First-principles data

alpha-Al2O3 (R-3c), C on O's site next to Ga on Al's site, charge +3, spin 1/2, about C1 symmetry, nucleus: O with 3 Al at 1.82 to 1.96 Å and 1 Ga at 1.91 Å, 2.69 Å from the atom with the most spin | DFT-HSE06 | ¹⁷O Fermi contact term: -12.4 MHz | anisotropic part b of the ¹⁷O hyperfine interaction (A∥ = a_iso + 2b): -6.44 MHz | ¹⁷O quadrupolar coupling constant CQ: 2.66 MHz | quadrupolar asymmetry parameter ηQ: 0.85 | net unpaired spin inside the atomic Voronoi polyhedron: 0.035 electrons | integrated s spin density inside the atomic PAW sphere: 0.002 electrons
monoclinic HfO2, lanthanum substituting for hafnium adjacent to yttrium substituting for hafnium (La_Hf–Y_Hf), charge -1, spin 1/2, about C1 symmetry, nucleus: O with 1 O at 2.13 Å, 3 Hf at 2.20 to 2.21 Å and 1 Y at 2.46 Å, 2.13 Å from the atom with the most spin | r2SCAN on HSE06 geometries (remark: this charge is never the stable one; in a test radical the isotropic part was over 25% off the all-electron value) | ¹⁷O Fermi contact term: -83.2 MHz | anisotropic part b of the ¹⁷O hyperfine interaction (A∥ = a_iso + 2b): -60.6 MHz
monoclinic ZrO2 (P2_1/c), hafnium substituting for zirconium adjacent to nitrogen substituting for oxygen (Hf_Zr–N_O), charge +2, spin 1/2, on the O site with 3 Zr at a mean 2.09 Å, about C1 symmetry, nucleus: O with 1 Hf at 2.13 Å and 3 Zr at 2.14 to 2.29 Å, 2.61 Å from the atom with the most spin | PBEsol on HSE06 geometries | ¹⁷O Fermi contact term: -2.39 MHz | anisotropic part b of the ¹⁷O hyperfine interaction (A∥ = a_iso + 2b): -2.32 MHz | ¹⁷O quadrupolar coupling constant CQ: -0.85 MHz | net unpaired spin inside the atomic Voronoi polyhedron: 0.013 electrons